First-principles data

gas-phase dissociative ionization e⁻ + AlH2(NHtBu) → AlH(NHtBu) + H⁺ + 2 e⁻ by r2SCAN-D4//ωB97X-D3(BJ) (remark: not checked against measurements) → 0 K thermochemical limit for the reaction 17.04 eV
bare monoclinic ZrO2(-111), reaction Zr* + 2 BBr3(g) → [2 B in Zr's place, with 2 Br adsorbed]* + ZrBr4(g) at a top Zr atom (originally bonded to 6 O), 1.33 nm² cell by r2SCAN+rVV10 (remark: not checked against measurements) → conversion-step reaction energy (negative = exothermic) -5.76 eV
amorphous indium gallium zinc oxide with an atomic ratio of In:Ga:Zn = 3:1:1, O atom (neighbours Ga at 1.88 Å (which has 5 O), Ga at 2.06 Å (5 O), Zn at 2.16 Å (5 O), In at 2.16 Å (5 O); 3.84 Å from the defect) at interstitial H (charge -1; as H on metal; nearest metals In at 1.8 Å, In at 2.2 Å, Ga at 2.9 Å, In at 3.0 Å and Zn at 3.7 Å) by LAK on r2SCAN geometries (remark: such values missed their lab check; a learned potential made the glass; usually not the lowest form at this charge; includes a lasting rearrangement of the glass) → electric quadrupole coupling constant C_Q of the O-17 nucleus 2.57 MHz, η_Q 0.78
V_O near the a-Al2O3/a-InGaZnO4 interface, within a-InGaZnO4, 3.8 Å beyond interface 1, first shell of 3 Ga by HSE (remark: one site in one model; shallow levels aren't counted; a nearby site is lower; a lower state of another sort isn't counted; a lower structure may be missing) → thermodynamically stable charge state for all Fermi levels in the gap of amorphous InGaZnO4 2 e
monoclinic HfO2, point defect O_i, charge -1, spin 1/2, about C1 symmetry, nucleus: Hf with 7 O at 2.05 to 2.25 Å, 3.17 Å from the atom with the most spin by HSE (remark: this charge is never the stable one) → net unpaired spin inside the atomic Voronoi polyhedron -0.006 electrons, integrated d spin density inside the atomic PAW sphere -0.006 electrons
α-cristobalite SiO2(101) with 4.9 single silanols per nm², W atom (in F4HW; bonded to H and 4 F, and to 2 O of the surface) of the adsorbed product of the step O-WF5* + Si2H6 → O-WHF4* + SiH2(SiH3)F (earlier: WF6 binds at O-H and loses F as HF), coverage 0.61 per nm² by r2SCAN+rVV10 (remark: the product may have lower forms) → tungsten–hydrogen bond length 1.68 Å, distance from W to its nearest bonded F neighbour 1.85 Å, longest W–F bond length 1.90 Å, shortest W–O_surf bond distance 1.85 Å, largest W(adsorbate)–O(surface) bond distance 2.55 Å, perpendicular height above the outermost heavy atom of the adsorbate-free substrate 1.3 Å
the reaction Al(N(CH3)2)3* → Al(N(CH3)2)2* + N(CH3)2* on Al/Sc-terminated Al3Sc(111) by r2SCAN+rVV10//rev-vdW-DF2 (remark: this method puts whole depositions too far uphill) → reaction energy at infinite separation of the adsorbed species 0.04 eV
reaction Ru(Me-amd)2* → Ru(CH3NC(CH3)NCH2)(Me-amd)* + H* on Ru/Si-terminated CsCl-type RuSi(110), Me-amd: N,N'-dimethylacetamidinate by harmonic transition-state theory on rev-vdW-DF2 (remark: this method missed its lab check on barriers; the barrier may be far too high, as the path may not begin at the reactant's lowest pose) → log10 k_fwd (s⁻¹) at 200 °C 0.9, log10 k_fwd (s⁻¹) at 300 °C 3.1, log10 k_fwd (s⁻¹) at 400 °C 4.7, base-10 logarithm of the per-site reverse rate constant in s⁻¹ at 300 °C and unit coverages 6.6
V adatom on free-standing 1L 1H-MoS2 with one top-face S atom exchanged for O, relaxed adsorption geometry, approach from above, periodic sheet of 81 atoms by HSE06+rVV10 on r2SCAN+rVV10 geometries → E_HOMO − E_vac (atom side) -5.09 eV, energy of the lowest unoccupied state referenced to the atom-side vacuum level -4.13 eV
Pb3CuHf5 (P6_3/mcm, No. 193), r2SCAN-optimized geometry by r2SCAN + Boltzmann transport with a constant relaxation time (remark: this method missed its lab check on Hall coefficients for a constant mean free path; a component's sign depends on the scattering that is assumed; may not be converged; so anisotropic that a polycrystal's value can lie far from the mean) → normal Hall coefficient at 295 K (low field along a, negative for n-type conduction) -1.47 ×10⁻¹⁰ m³/C, initial slope dρ_H/dB of the ordinary Hall resistivity at 295 K for B ∥ c (negative if electron-like) -4.33 ×10⁻¹⁰ m³/C, directional mean of the ordinary Hall coefficient for ω_cτ ≪ 1 at 295 K (R_H < 0 for electrons) -2.42 ×10⁻¹⁰ m³/C
gaseous MoMeCl⁻, sextet, anion of: chloro(methyl)molybdenum by PBE0-D3(BJ)//ωB97X-D3(BJ) → electronic spin-state splitting E_quartet − E_sextet 0.76 eV
amorphous In-Ga mixed oxide with a molar In-to-Ga ratio of 1:1, O atom (bonded to 1 In and 2 Ga at 1.85 to 2.14 Å), pristine structure from quench run 4 by HSE06 on r2SCAN geometries (remark: such values missed their lab check; a learned potential made the glass) → electric quadrupole coupling constant C_Q of the O-17 nucleus 6.47 MHz